Computed values

intermetallic Pt$_2$Ni$_2$Ga$_3$Al$_3$ (Pm) / DFT (PBE) / average distance between Ni and its 11 nearest neighbours: 2.639 angstrom